Simulation summary

According to PET-MAD-S 1.6 (machine-learned potential), Ti3MoSi3Ge in Pm, No. 6 (+3% equibiaxial strain in (001)) has an energy difference ΔE with respect to the unstrained lattice of 20.75 meV per atom and an average in-plane normal stress (+ tensile, − compressive) of 7.343 GPa.

According to GFN1-xTB (tight binding), 3R-molybdenum(IV) selenide (+2% equibiaxial strain in (0001)) has an energy difference ΔE with respect to the unstrained lattice of 7.657 meV per atom and an average in-plane normal stress (+ tensile, − compressive) of 2.937 GPa.